Calculated properties

Crystal; Space group; Functional; Calculated band gap [eV]
CsSnSb; P63mc; hybrid DFT (HSE06); 0.49